formula  space group  system  functional  remark  result
Cu_Pd in free-standing monolayer penta-PdSe2  -  -  HSE06  a hybrid suits the metal reservoir poorly; not checked against measurements  formation energy when neutral (from fcc Cu and fcc Pd) 1.19 eV
clean NiSi(010) (Pnma setting, b the shortest axis)  -  Br atom (in Br3Si; bonded to Si; one of 2 alike) of reacted SiBr4 (split into Br3Si (on Ni and Si) and Br (on Si)), surface coverage 0.89 nm⁻²  RPBE ΔSCF on r2SCAN+rVV10 geometries  not checked against measurements; the thin slab distorts; the surface is metastable, as it has a lower form; other products may be lower  Br 3d5/2 core-electron binding energy shift (ΔCEBE) relative to Br bound to Si in an isolated SiBr4 molecule once the adsorbate-free substrate's work function is added -2.20 eV
C2H4 on the Al-terminated (001) surface of θ-phase CuAl2  -  -  detailed balance with unit sticking on optB88-vdW//rev-vdW-DF2  the same calculation in rev-vdW-DF2 missed its lab check on binding energies  log10 k_des(200 °C) in s⁻¹ 4.0; log10 k_des(300 °C) in s⁻¹ 6.2; log10 k_des(400 °C) in s⁻¹ 7.7
Ta adatom on TaSi2(10-11) (C40 structure, Si-terminated)  -  most stable rearrangement of the surface atoms found with 1×1 periodicity  r2SCAN + transition-state theory with r2SCAN vibrations  this method missed its lab check on pure metals' adatoms; its lowest form is Ta on Si's site plus Si adatom; a lower path may exist  log₁₀(D_⊥ / cm² s⁻¹) of the defect at 300 °C, perpendicular to [010] -16.2; base-10 logarithm of the surface mass-transport coefficient δD in cm³ s⁻¹ across [010] at 100 °C, stoichiometric material -51.8; base-10 logarithm of the surface mass-transport coefficient δD in cm³ s⁻¹ across [010] at 300 °C, stoichiometric material -36.8; base-10 logarithm of the surface mass-transport coefficient δD in cm³ s⁻¹ across [010] at 400 °C, stoichiometric material -32.7
cleavage of hydrogen from surface-bound CH3CH(CH3)NCCH3, with CH3C(CH3)NCCH3 and H both staying adsorbed, on CoSi2(111) terminated by silicon  -  -  harmonic transition-state theory on optB88-vdW//rev-vdW-DF2  the same calculation in rev-vdW-DF2 missed its lab check on barriers  base-10 logarithm of the forward reaction rate constant in s⁻¹ at 200 °C 0.8; base-10 logarithm of the forward reaction rate constant in s⁻¹ at 300 °C 2.9; base-10 logarithm of the forward reaction rate constant in s⁻¹ at 400 °C 4.3; log10 of the reverse reaction rate per site in s⁻¹ at unit coverages and 300 °C 7.1
amorphous multicomponent oxide with In, Ga and Zn cations in a mole ratio of 1:3:6  -  Ga atom (bonded to 4 O; 4.00 Å from the defect) at an O vacancy (charge +2; the missing O was bonded to 1 Ga and 3 Zn; nearest metals Zn at 2.2 Å, Ga at 2.5 Å, Zn at 2.6 Å, Zn at 2.7 Å and Zn at 3.4 Å)  LAK on r2SCAN geometries  such values missed their lab check; a learned potential made the glass  NQCC C_Q for Ga-71 25.0 MHz
rutile GeO2  P42/mnm  Ru on Ge's site, in its lowest form at each charge  r2SCAN  the supercell may bias an open shell's anisotropy; not checked against measurements  algebraically smallest eigenvalue of P_ij, the elastic dipole tensor, in the +1 charge state with E_F at the valence-band edge (positive if the crystal expands) 4.6 eV; elastic dipole P_mid (intermediate eigenvalue, positive for outward expansion of the crystal), charge +1, E_F = VBM 8.4 eV; largest principal value of the elastic dipole tensor in charge state +1 with the Fermi level at the VBM (positive for lattice expansion) 9.7 eV
bare TiN(100)  -  reaction Mo(cht)(CO)3 → Mo(cht)(CO)2* + CO* (Mo(cht)(CO)3 = tricarbonyl(cycloheptatriene)molybdenum), 1.16 nm² cell  RPBE//r2SCAN+rVV10  not checked against measurements  energy of the adsorbed products relative to the separated reactants, with surface annealing 0.30 eV
amorphous In-Ga-Zn oxide (In:Ga:Zn = 2:2:1)  -  O atom (bonded to 3 In; 2.89 Å from the defect) at interstitial H (charge -1; as H on metal; nearest metals In at 1.8 Å, Ga at 1.9 Å, Zn at 3.3 Å, In at 3.4 Å and In at 3.4 Å)  r2SCAN  such values missed their lab check; a learned potential made the glass; usually not the lowest form at this charge; includes a lasting rearrangement of the glass  ¹⁷O C_Q 3.81 MHz; electric field gradient asymmetry parameter 0.46
α-cristobalite SiO2(101) surface with 4.9 single silanols/nm²  -  etch step (*O)3Ti(OH) + HF(g) + H2O(g) → (*O)3TiF + H2O(g) + H2O(g) (HF replacing OH, with H2O as the proton's relay; Ti in place of the reacting Si atom), 1.63 nm² surface cell  HSE06-D3(BJ)//r2SCAN+rVV10  not checked against measurements  net energy change from isolated reactants to isolated products -0.40 eV; energy change on forming the adsorbed products from the separated reactants -1.71 eV; desorption energy E_des of both gas-phase products 1.31 eV
polar orthorhombic (Pca21) ZrO2 with V on 12.5% of the cation sites and N on 6.25% of the anion sites  -  stress-free, one quasi-random Zr28V4O60N4 cell  r2SCAN+rVV10  the polar phase is strongly distorted; a more distorted form of the stress-free polar phase is lower  ⟨ε^S⟩, static relative permittivity 29.6; static dielectric tensor component ε_11 at fixed strain, with 1 along the long axis a 21.5; ε_22(0), electronic plus ionic, at fixed strain 32.9; clamped static relative permittivity along the polar axis c 34.6
H-terminated Ge(111)  -  reaction GeH3(g) + H* → GeH4(g) (abstraction by a radical) at a surface Ge atom, 1.25 nm² surface cell  r2SCAN+rVV10  not checked against measurements  energy of adsorption before reaction, with negative values for bound states -0.16 eV; E(separated products) − E(separated reactants) -0.58 eV; pre-desorption reaction energy, from separated reactants to adsorbed products -0.72 eV; energy of desorption of the gaseous product 0.13 eV
gas-phase ion-pair formation e⁻ + 1,3,5-C6H3F3 → C6H2F3⁺ (SMILES Fc1[c]c(F)cc(F)c1) + H⁻ + e⁻  -  parent molecule: 1,3,5-trifluorobenzene  r2SCAN-D4//ωB97X-D3(BJ)  not checked against measurements  thermodynamic threshold (T = 0 K) 13.48 eV
wurtzite Al0.67Sc0.33N co-doped with Ca on 8.33% of cation sites and O on 8.33% of anion sites  -  zero stress, one Al28Sc16Ca4N44O4 SQS supercell, coherent switching path through the planar layered-hexagonal structure  r2SCAN+rVV10  this method missed its lab check; real films switch at far lower fields  forward-switching intrinsic E_c, from the steepest gradient of the energy–polarization path 13.5 MV/cm; intrinsic E_c from the steepest slope of the path (backward) 12.7 MV/cm
the gas-phase dissociative electron attachment e⁻ + InBrI → InBr + I⁻  -  -  r2SCAN-D4//ωB97X-D3(BJ)  not checked against measurements  thermodynamic threshold (T = 0 K) -1.91 eV
freestanding GaN thin film with (0001) orientation and 10 cation layers derived from the wurtzite structure (P63mc)  -  2×2 in-plane cell, positive termination decorated with F⁻ and negative termination with H⁺, 3 of each per 35 Å²  r2SCAN+rVV10  not checked against measurements  average bond length in cation layer 1 from the positive polar surface 1.981 Å; average bond length in cation layer 2 from the positive polar surface 1.950 Å; average bond length in cation layer 3 from the positive polar surface 1.949 Å; average bond length in cation layer 4 from the positive polar surface 1.949 Å; average bond length in cation layer 5 from the positive polar surface 1.949 Å; average bond length in cation layer 6 from the positive polar surface 1.948 Å
C-type dysprosium sesquioxide  -  nitrogen at an interstitial site  HSE06  the guest may have taken a host atom's site  N–Dy nearest-neighbour bond length for charge -3 2.14 Å
Zr impurity at the Σ9 (221)[1-10] symmetric tilt grain boundary in face-centered cubic Cu  -  1 solute atom per 0.77 nm²  r2SCAN  only its sign was checked against measurements  Rice-Wang ΔW_sep per solute, most favorable free-surface site on either side of the fracture (< 0 embrittling) 0.27 eV; ΔW_sep (solute at its lowest-energy fracture-surface site) 0.06 J m⁻²
aluminium (Al)  Fm-3m, cubic  germanium–vacancy pair (Ge_{Al}–v_{Al}), at the lowest point of the migration energy curve  RPBE  the same calculation in PBEsol missed its lab check  lowest principal elastic dipole moment (positive sign: defect expands the lattice) -1.8 eV; median of the three elastic dipole tensor eigenvalues (positive when the crystal tends to expand) -1.5 eV; elastic dipole tensor, max. principal value (> 0 for expansion) -1.2 eV
reaction SiCH3* → CH3* + Si* on Si-terminated tetragonal WSi2(112)  -  -  rev-vdW-DF2  this method missed its lab check  E_a from the adsorbed reactant 1.08 eV
MoO(NH3)* dissociation to Mo(NH3)* and O* on the Mo/N termination of β-Mo2N(001)  -  -  rev-vdW-DF2  this method puts whole depositions too far uphill  energy change of the surface reaction, each species adsorbed on its own 0.82 eV
bixbyite Y2O3 exposing an adsorbate-free (111) plane  -  surface O atom (bonded to 3 Y; 0.3 Å below the surface's top heavy atom; one of 12 alike)  HSE06 ΔSCF on r2SCAN+rVV10 geometries  its lab check passed, but had no case like this  O 1s BE (vs. E_vac, one-point calibration to experiment) 533.01 eV; O 1s binding energy shift relative to the substrate peak -0.74 eV
lone rhenium atom on a free-standing one-layer 1H-TaS2 membrane with one vacant S column (two S atoms missing)  -  -  r2SCAN+rVV10 on rev-vdW-DF2 geometries  not checked against measurements; noisy, as this method makes the sheet falsely magnetic  barrier to cross the sheet from its landing position 2.46 eV
gaseous Si(O)H2  -  name: dihydridooxosilicon  ωB97M-V//ωB97X-D3(BJ)  the ion is at best metastable  first adiabatic ionization energy 10.44 eV
an O vacancy in amorphous InGaZnO4 (cooled at 270 K/ps)  -  mean over samples, Fermi level at the conduction band minimum, against ½O2  HISS  a learned potential made the glass; not checked against measurements  ΔE_f(min) + ΔE_m(long-range) for charge state +2 4.57 eV
the gas-phase dissociative ionization e⁻ + CaF → Ca⁺ + F + 2 e⁻  -  -  PBE0-D3(BJ)//ωB97X-D3(BJ)  not checked against measurements  thermodynamic threshold (T = 0 K) 11.53 eV
amorphous multicomponent oxide with In, Ga and Zn cations in a mole ratio of 1:3:2  -  O atom (bonded to 2 Ga and 1 Zn; 3.54 Å from the defect) at an O vacancy holding one H (charge +1; as H on metal; the missing O was bonded to 1 In and 2 Ga; nearest metals Ga at 1.8 Å, In at 2.1 Å, Ga at 2.8 Å, Ga at 3.2 Å and Ga at 3.2 Å)  HSE06 on r2SCAN geometries  such values missed their lab check; a learned potential made the glass  ¹⁷O C_Q 4.32 MHz
the gas-phase reaction Cu(hfac)2(PMe3) → Cu(hfac)2 + PMe3  -  hfac: hexafluoroacetylacetonato  a collision-limit estimate on ωB97M-V//PBE0-D3(BJ)  not checked against measurements  log10 of the upper-bound first-order rate constant (s⁻¹) in the high-pressure limit at 200 °C 8.1; log10 of the upper-bound first-order rate constant (s⁻¹) in the high-pressure limit at 300 °C 9.8; log10 of the upper-bound first-order rate constant (s⁻¹) in the high-pressure limit at 400 °C 11.0
second activated complex formed as HF breaks the Si–N bond of Si(NH2)3–NHSi(OH)3 (a cluster mimicking silicon nitride) in aqueous medium  -  3 further explicit waters, etchant at 1 mol/L, associative path; at this point: H transfer  B3LYP-D4/C-PCM  -  Si–N distance to the leaving group 1.843 Å; imaginary-mode frequency ν_i (magnitude) 425 1/cm
NH3-assisted SiF3-NHSiH3 + H2O reaction (aqueous Si–N cleavage, silicon nitride cluster model)  -  with 3 extra explicit water molecules and 1 M etchant, via an associative route  ωB97M-V/C-PCM//B3LYP-D4  this method missed its lab check; no saddle was found, so a constrained structure stands in for it  Gibbs free energy of the first transition state (Si-O bond formation) relative to the separated reactants at 25 °C 33.3 kJ mol⁻¹
non-crystalline Ga-Zn oxide of metal composition Ga:Zn = 2:1  -  O atom (of a hydroxyl; neighbours Ga at 2.10 Å (which has 5 O), Ga at 2.10 Å (3 O), Ga at 2.13 Å (5 O); H at 1.010 Å; 1.01 Å from the defect) at interstitial H (charge -1; as a hydroxyl; nearest metals Ga at 2.4 Å, Ga at 2.4 Å, Ga at 2.5 Å, Ga at 2.5 Å and Ga at 2.6 Å)  r2SCAN  not checked against measurements; a learned potential made the glass; metals trap two of the electrons, and in HSE06 such forms are almost never as stable as charge +1; without the cell's charged background, about 0.2 eV higher per unit of positive charge; with the core hole its sign may differ  O 1s binding energy shift in the initial-state approximation, relative to the O mean in the pristine film 1.25 eV; initial-state oxygen 1s core-electron binding energy minus that of the same atom without the defect 0.98 eV
amorphous multicomponent oxide with In, Ga and Zn cations in a mole ratio of 1:1:2  -  Ga atom (bonded to 5 O; 2.50 Å from the defect) at an O vacancy (charge 0; the missing O was bonded to 1 In, 1 Ga and 2 Zn; nearest metals Zn at 1.6 Å, In at 1.9 Å, Zn at 2.3 Å, Ga at 2.5 Å and Zn at 3.2 Å)  LAK on r2SCAN geometries  such values missed their lab check; a learned potential made the glass; it may ionize in a larger cell; includes a lasting rearrangement of the glass  NQCC C_Q for Ga-71 25.1 MHz